| Formula | Case | Method | Remark | Result |
|---|---|---|---|---|
| Ru(0001), with a quarter layer of O in hcp hollows (2×2) | reaction Ru(EtCp)2 → C14H17Ru* + H* (dissociative adsorption), 1.01 nm² cell | RPBE//r2SCAN+rVV10 | r2SCAN+rVV10 missed its lab check on barriers | activation barrier relative to the adsorbed state 1.11 eV; TS energy vs. separated reactants 1.63 eV; Ea,rev 0.11 eV; overall reaction barrier, maximum energy rise from any state to a subsequent state 1.63 eV |
| otherwise Cl-passivated Si(001)-2×1 surface | reaction GeH4(g) → GeH3* + H* (dissociative adsorption) at the two atoms of one dimer (bare Si and bare Si), periodic surface cell, 2.36 nm² | HSE06-D3(BJ)//r2SCAN+rVV10 with a CCSD(T) cluster correction | r2SCAN+rVV10 missed its lab check on barriers | activation barrier relative to the adsorbed state 0.39 eV; TS energy vs. separated reactants -0.17 eV; Ea,rev 2.40 eV |